Calculated properties

* Mg<sub>2</sub>VO<sub>3</sub> (C2/m, monoclinic): DFT-PBEsol cell parameter a 5.022 Å, cell parameter along the b axis 2.998 Å, c 7.428 Å
* NpIrSn (P-62m, hexagonal), gallium dopant on a tin site, with 16.7% gallium: DFT-PBEsol cell parameter a 7.219 Å, c 3.984 Å, average distance from the impurity site to the 4 nearest atoms 2.657 Å, change in cell volume per atom -1.772 %
* Cu4Sn3Bi (Pmm2), Pb substituting for Bi, 1 in 4: DFT-r2SCAN cell parameter a 4.198 Å, cell parameter along the b axis 5.053 Å, c 7.282 Å, average distance from the impurity site to the 6 nearest atoms 2.775 Å, change in cell volume per atom -0.182 %
* Pt<sub>3</sub>Pd<sub>3</sub>S<sub>11</sub>Cl (Cm, monoclinic), short dopant–dopant distance: r²SCAN+D3(BJ) cell parameter a 14.96 Å, cell parameter along the b axis 10.54 Å, c 11.20 Å, minimum distance between the two chlorine atoms 3.314 Å
* Al<sub>2</sub>Te<sub>2</sub>BrI (Cm, monoclinic), phosphorus dopant on a tellurium site (site 1 of 2), substituted fraction x = 1/12: r²SCAN+D3(BJ) cell parameter a 15.39 Å, cell parameter along the b axis 4.080 Å, c 7.316 Å, average distance from the impurity site to the 3 nearest atoms 2.340 Å, change in cell volume per atom -2.357 %
* YCd15Se16 (Im-3m): DFT-r2SCAN cell parameter a 11.41 Å
* LaRuCo<sub>2</sub> (R3m, rhombohedral), barium dopant on a lanthanum site, substituted fraction x = 1/8: DFT-PBEsol cell parameter a 4.124 Å, c 15.01 Å, average distance from the impurity site to the 2 nearest atoms 2.922 Å, change in cell volume per atom 1.125 %
* Sn<sub>2</sub>Sb<sub>2</sub>STe<sub>4</sub> (P-3m1, trigonal), bromine dopant on a tellurium site (6-fold site), substituted fraction x = 1/16: r²SCAN+rVV10 cell parameter a 4.321 Å, c 17.17 Å, average distance from the impurity site to the 6 nearest atoms 3.209 Å, change in cell volume per atom 0.781 %
* Sr2FeAlO6 (P4/mmm): DFT-PBEsol cell parameter a 3.765 Å, c 7.586 Å
* InAl<sub>4</sub>P<sub>5</sub> (I-4, tetragonal), oxygen dopant on a phosphorus site (next to 4 Al), substituted fraction x = 1/15: DFT-r2SCAN cell parameter a 8.673 Å, c 5.493 Å, average distance from the impurity site to the 4 nearest atoms 2.081 Å, change in cell volume per atom -3.697 %
* Zn3Ga2Sn3N8 (P-4): DFT-r2SCAN cell parameter a 4.702 Å, c 9.375 Å
* Pt<sub>2</sub>AuAg<sub>3</sub> (P-3m1, trigonal), cadmium dopant on a silver site, substituted fraction x = 1/18: DFT-r2SCAN cell parameter a 5.666 Å, c 7.103 Å, average distance from the impurity site to the 12 nearest atoms 2.867 Å, change in cell volume per atom 0.354 %
* Hf<sub>2</sub>ZrSeTe<sub>5</sub> (P3m1, trigonal), tantalum dopant on a hafnium site (next to 6 Te), substituted fraction x = 1/8: r²SCAN+D3(BJ) cell parameter a 3.908 Å, c 20.05 Å, average distance from the impurity site to the 6 nearest atoms 2.822 Å, change in cell volume per atom -1.337 %
* copper (Cu), substitutional beryllium, with 1.85% beryllium: DFT-r2SCAN cell parameter a 3.571 Å, average distance from the impurity site to the 12 nearest atoms 2.493 Å, change in cell volume per atom -0.412 %
* Cs<sub>2</sub>Sr<sub>2</sub>PAs (P4mm, tetragonal): DFT-HSE06 cell parameter a 5.432 Å, c 8.211 Å
* hexagonal tricobalt nitride, iron dopant on a cobalt site, substituted fraction x = 1/18: DFT-PBEsol cell parameter a 4.467 Å, c 4.278 Å, average distance from the impurity site to the 2 nearest atoms 1.865 Å, change in cell volume per atom 0.264 %
* AgAl<sub>4</sub> (I4/mmm, tetragonal): DFT-r2SCAN cell parameter a 2.855 Å, c 19.80 Å
* Mg<sub>5</sub>RhAg (P4/mmm, tetragonal), gold dopant on a silver site, substituted fraction x = 1/4: DFT-r2SCAN cell parameter a 4.562 Å, c 6.567 Å, average distance from the impurity site to the 12 nearest atoms 3.015 Å, change in cell volume per atom -0.592 %
* Rb<sub>2</sub>Cu<sub>2</sub>STe (Amm2, orthorhombic), nitrogen dopant on a sulfur site, substituted fraction x = 1/6: DFT-HSE06 cell parameter a 5.219 Å, cell parameter along the b axis 5.305 Å, c 15.21 Å, average distance from the impurity site to the 2 nearest atoms 1.834 Å, change in cell volume per atom -1.150 %
* Ti<sub>2</sub>IrRhCo<sub>2</sub>Al<sub>2</sub> (P-4m2, tetragonal): DFT-r2SCAN cell parameter a 4.230 Å, c 5.980 Å
* YNi<sub>3</sub>AuB (P-31m, trigonal): DFT-r2SCAN cell parameter a 5.120 Å, c 7.125 Å
* CaCo<sub>2</sub>SiGe (I4mm, tetragonal), tin dopant on a silicon site, substituted fraction x = 1/5: DFT-r2SCAN cell parameter a 3.936 Å, c 10.22 Å, average distance from the impurity site to the 4 nearest atoms 2.453 Å, change in cell volume per atom 3.309 %
* scheelite-type BaWO4 (I41/a), Re substituting for W, 1 in 4: DFT-r2SCAN cell parameter a 5.659 Å, c 12.66 Å, average distance from the impurity site to the 4 nearest atoms 1.795 Å, change in cell volume per atom 0.222 %
* Hf<sub>3</sub>ZrS<sub>8</sub>, tellurium dopant on a sulfur site (next to 2 Hf and 1 Zr) in a sheet, substituted fraction x = 1/24: DFT-HSE06 cell parameter a 7.303 Å, thickness between the outermost atoms 3.401 Å, average distance from the impurity site to the 3 nearest atoms 2.894 Å, change in the in-plane area per atom 0.677 %
* FeBi2O6 (P42/mnm), As substituting for Bi, 1 in 8: DFT-r2SCAN cell parameter a 4.826 Å, c 9.779 Å, average distance from the impurity site to the 6 nearest atoms 1.892 Å, change in cell volume per atom -2.897 %
* copper germanium sulphide (Cu<sub>2</sub>GeS<sub>3</sub>) (Imm2, orthorhombic), indium dopant on a germanium site, substituted fraction x = 1/5: DFT-r2SCAN cell parameter a 3.733 Å, cell parameter along the b axis 11.20 Å, c 5.333 Å, average distance from the impurity site to the 4 nearest atoms 2.476 Å, change in cell volume per atom 1.575 %
* dithallium tritelluride (Tl<sub>2</sub>Te<sub>3</sub>) (C2/m, monoclinic), antimony dopant on a tellurium site (4-fold site), substituted fraction x = 1/18: DFT-PBEsol cell parameter a 10.21 Å, cell parameter along the b axis 8.220 Å, c 4.227 Å, average distance from the impurity site to the 4 nearest atoms 3.055 Å, change in cell volume per atom -0.659 %
* cubic zirconium pyrovanadate (Pa-3, cubic): DFT-r2SCAN cell parameter a 8.914 Å; vs measured: a = 8.773 Å (cubic, ceramic, 300 K, XRD Rietveld refinement)
* Sc<sub>2</sub>BiS (R-3m, rhombohedral), selenium dopant on a sulfur site, substituted fraction x = 1/7: DFT-r2SCAN cell parameter a 3.922 Å, c 19.98 Å, average distance from the impurity site to the 6 nearest atoms 2.773 Å, change in cell volume per atom 1.038 %
* chalcopyrite BeCN2 (I-42d): DFT-HSE06 cell parameter a 3.735 Å, c 6.918 Å, volumetric mass density 3.376 g/cm^3, average distance from each atom to its closest neighbor 1.533 Å, average bond length from C to its 4 closest atoms 1.482 Å
* Ga3AlP2Sb2 (R3m), Ge substituting for Ga (site 1 of 3), 1 in 12: DFT-r2SCAN cell parameter a 4.132 Å, c 40.19 Å, average distance from the impurity site to the 4 nearest atoms 2.563 Å, change in cell volume per atom 0.753 %
* YAlCO (P6<sub>3</sub>mc, hexagonal): DFT-r2SCAN cell parameter a 3.439 Å, c 10.45 Å